DFT results

Formula	Space group	Method	Crystallographic density D$_x$ [g/cm3]	Mean nearest-neighbor separation [Å]	a [Å]	Length of lattice vector b [Å]	c-axis length [Å]	Mean distance between the lanthanum site and the 6 closest atoms [Å]
La$_3$Se$_2$S	Immm	DFT-r2SCAN	6.125	2.977	4.258	6.034	12.81	3.017